* ZnTe (F-43m), Cl on Te's site next to a vacancy of Te: DFT-r2SCAN (remark: the host may rearrange around Cl_Te–v_Te(-1); the host may rearrange around Cl_Te(-1); v_Te can rearrange into a lower defect) binding energy (energy cost of separating the pair) for Cl_Te[−] + V_Te[0] -> (Cl_Te-V_Te)[−] 1.24 eV